monoclinic zirconium(IV) oxide [P2$_1$/c, monoclinic], Ag substituting for Zr (Ag$_{\mathrm{Zr}}$), charge -2, spin 1/2, about C1 symmetry, nucleus: Zr with 7 O at 1.97 to 2.28 Å, 3.84 Å from the atom with the most spin / HSE06 (remark: hardly checked against measurements for such a metal; the isotropic part lacks core polarization) / ⁹¹Zr anisotropic hyperfine coupling constant b (A∥ = a + 2b): -1.22 MHz